Calculated properties

Ru2Al3 in I4/mmm, free-standing 2.14 nm thick (001) film, atomic layers: 15, termination: Al on Ru (both surfaces), as-cut outer layer spacing: 1.26 Å | PBEsol on rescaled r²SCAN geometries (remark: not checked against measurements) | excess energy over the bulk crystal (0 K): 0.112 eV/atom | excess energy per nominal surface area (0 K): 1.43 J/m²